Calculated properties

aqueous conversion of [Te(C6H5O7)(OH)4]⁻ (octahedral, singlet, ligand bound by 1 alcohol O and 1 carboxyl O, protonated at carboxyl O) to [TeO(C6H5O7)(OH)2]⁻ (octahedral, singlet, ligand bound by 1 alcohol O and 2 carboxyl O, protonated at carboxyl O), balanced by liquid water; ligand, in any protonation state: citrate by ωB97M-V/SMD//B3LYP-D4 with 12 explicit outer waters and a learned potential's vibrations (remark: not checked against measurements; unsure by about 10 kJ/mol) → standard free energy change ΔG° at 25 °C 6.0 kJ/mol
[InCl2(H2O)4]⁺(aq) → [InCl2(H2O)3]⁺(aq) step (octahedral → TBP, both in the singlet state), reaction balanced with liquid water by LC-ωPBE-D3(BJ)/SMD//B3LYP-D4 with no outer waters (remark: not checked against measurements) → standard free energy change ΔG° at 25 °C 18.3 kJ/mol
the aqueous conversion of [Ce(SO4)(OH)(H2O)6] (dodecahedral, doublet, ligand bound by 1 sulfuryl O) to [Ce(SO4)(OH)(H2O)4] (octahedral, doublet, ligand bound by 1 sulfuryl O), balanced by liquid water; ligand, in any protonation state: sulfate by r2SCAN-D4/SMD//B3LYP-D4 with no outer waters (remark: not checked against measurements; Ce's f orbital was held fixed, which can move it by several kJ/mol) → standard free energy change ΔG° at 25 °C 5.8 kJ/mol
aqueous conversion of [Ti(C5H8NO2)(OH)3(H2O)] (distorted octahedral, singlet, ligand bound by 1 amine N and 1 carboxyl O) to [Ti(C5H8NO2)(OH)3] (trigonal bipyramidal, singlet, ligand bound by 1 amine N and 1 carboxyl O), balanced by liquid water; ligand, in any protonation state: L-prolinate by r2SCAN-D4/SMD//B3LYP-D4 with no outer waters (remark: not checked against measurements) → standard free energy change ΔG° at 25 °C 11.0 kJ/mol
aqueous conversion of [FeF2(H2O)4] (octahedral, quintet) to [FeF2(H2O)3] (square pyramidal, quintet), reaction balanced with liquid water by r2SCAN-D4/SMD//B3LYP-D4 with no outer waters (remark: not checked against measurements) → standard free energy change ΔG° at 25 °C 3.1 kJ/mol
conversion of singlet octahedral [GeF2(OH)2(H2O)2] to singlet trigonal bipyramidal [GeF2(OH)2(H2O)] in aqueous solution, reaction balanced with liquid water by r2SCAN-D4/SMD//B3LYP-D4 with no outer waters (remark: not checked against measurements) → standard free energy change ΔG° at 25 °C -14.3 kJ/mol
the aqueous conversion of [Pb(C3H4N2)(H2O)5]²⁺ (pentagonal pyramidal, singlet, ligand bound by 1 ring N, protonated at ring N) to [Pb(C3H4N2)(H2O)3]²⁺ (seesaw, singlet, ligand bound by 1 ring N, protonated at ring N), balanced by liquid water; ligand, in any protonation state: pyrazole by ωB97M-V/SMD//B3LYP-D4 with 12 explicit outer waters and a learned potential's vibrations (remark: not checked against measurements; unsure by about 10 kJ/mol) → standard free energy change ΔG° at 25 °C 18.0 kJ/mol
aqueous conversion of [Pb(NO3)(OH)(H2O)2] (roughly square pyramidal, singlet, ligand bound by 2 O) to [Pb(NO3)(OH)(H2O)] (seesaw, singlet, ligand bound by 2 O), balanced by liquid water; ligand, in any protonation state: nitrate by ωB97M-V/SMD//B3LYP-D4 with no outer waters (remark: not checked against measurements) → standard free energy change ΔG° at 25 °C -6.3 kJ/mol
the aqueous conversion of [VO(O2)(OH)(H2O)3] (distorted pentagonal bipyramidal, singlet, ligand bound by 2 O) to [VO(O2)(OH)(H2O)2] (trigonal prismatic, singlet, ligand bound by 2 O), balanced by liquid water; ligand, in any protonation state: peroxide by PBE0-D3(BJ)/SMD//B3LYP-D4 with no outer waters (remark: not checked against measurements) → standard free energy change ΔG° at 25 °C -26.9 kJ/mol
aqueous conversion of [In(C2F3O2)(H2O)5]²⁺ (octahedral, singlet, ligand bound by 1 carboxyl O) to [In(C2F3O2)(H2O)6]²⁺ (pentagonal bipyramidal, singlet, ligand bound by 1 carboxyl O), balanced by liquid water; ligand, in any protonation state: trifluoroacetate by r2SCAN-D4/SMD//B3LYP-D4 with no outer waters (remark: not checked against measurements) → standard free energy change ΔG° at 25 °C 13.7 kJ/mol
aqueous conversion of [CrO2F2] (tetrahedral, singlet) to [CrO2F2(H2O)2] (octahedral, singlet), reaction balanced with liquid water by LC-ωPBE-D3(BJ)/SMD//B3LYP-D4 with no outer waters (remark: not checked against measurements) → standard free energy change ΔG° at 25 °C 25.7 kJ/mol
aqueous conversion of [Ni(C2H4NO2)(H2O)4]⁺ (octahedral, triplet, ligand bound by 1 O on N and 1 carbonyl O, protonated at amide N) to [Ni(C2H4NO2)(H2O)5]⁺ (octahedral, triplet, ligand bound by 1 carbonyl O, protonated at amide N), balanced by liquid water; ligand, in any protonation state: acetohydroxamate by LC-ωPBE-D3(BJ)/SMD//B3LYP-D4 with no outer waters (remark: not checked against measurements; a structure keeps a stray imaginary mode) → standard free energy change ΔG° at 25 °C 33.7 kJ/mol
aqueous conversion of [In(CN)(H2O)6]²⁺ (pentagonal bipyramidal, singlet, ligand bound by 1 C) to [In(CN)(H2O)5]²⁺ (octahedral, singlet, ligand bound by 1 C), balanced by liquid water; ligand, in any protonation state: cyanide by LC-ωPBE-D3(BJ)/SMD//B3LYP-D4 with no outer waters (remark: not checked against measurements) → standard free energy change ΔG° at 25 °C -24.6 kJ/mol
aqueous conversion of [Cu(CN)(H2O)3] (roughly tetrahedral, singlet, ligand bound by 1 C) to [Cu(CN)(H2O)2] (trigonal planar, singlet, ligand bound by 1 C), balanced by liquid water; ligand, in any protonation state: cyanide by r2SCAN-D4/SMD//B3LYP-D4 with no outer waters (remark: not checked against measurements) → standard free energy change ΔG° at 25 °C -1.2 kJ/mol
the aqueous conversion of [MoO3(H3SiO4)]⁻ (tetrahedral, singlet, ligand bound by 1 O, protonated at O ×3) to [MoO3(H3SiO4)(H2O)]⁻ (trigonal bipyramidal, singlet, ligand bound by 1 O, protonated at O ×3), balanced by liquid water; ligand, in any protonation state: silicate by PBE0-D3(BJ)/SMD//B3LYP-D4 with no outer waters (remark: not checked against measurements) → standard free energy change ΔG° at 25 °C 23.3 kJ/mol
aqueous conversion of [MoOF(OH)2(H2O)2] (distorted octahedral, doublet) to [MoOF(OH)2(H2O)] (trigonal bipyramidal, doublet), reaction balanced with liquid water by ωB97M-V/SMD//B3LYP-D4 with no outer waters (remark: not checked against measurements) → standard free energy change ΔG° at 25 °C 7.3 kJ/mol